First-principles data

| Compound | Case | Method | Bader charge of the Cu atom [e] | Σq_Bader over the ligands [e] | Outward relaxation of the Cu atom [Å] | Minimum bond length of the Cu atom to the surface [Å] | no. of Cu-surface bonds left |
|---|---|---|---|---|---|---|---|
| Cu(111) slab with an adatom | added Cu atom (originally bonded to 3 Cu) carrying 1 Cl and 1 CNCH3, lateral cell area of 1.37 nm² | r2SCAN+rVV10 | 0.48 | -0.58 | 0.16 | 2.49 | 3 |